{"formula": "LaMoN3", "sg": "P2_1/m, no. 11", "xc": "r²SCAN", "electron band mass [m_e]": 1.20}
{"formula": "LiBaScSe3", "sg": "Cmcm, no. 63", "xc": "r²SCAN", "average volume per atom [A^3/atom]": 24.6}
{"formula": "BaNpVO6", "sg": "P312, no. 149", "xc": "r²SCAN+U", "net spin moment [μB/atom]": 0.22}
{"formula": "Na2BaS2", "sg": "P-3m1", "xc": "r²SCAN+rVV10", "nearest-neighbour Na–S distance [Å]": 2.80, "nearest-neighbour Ba–S distance [Å]": 3.20}